DFT results

crystal & symmetry & theory & remark & top optical phonon [cm-1] \\
\hline
MgPbSe2 & R3m & PET-MAD-S 1.6 (machine-learned potential) & without LO-TO splitting & 276 \\
YSc$_{2}$N$_{3}$ & I4/mmm & BLYP & without LO-TO splitting & 572 \\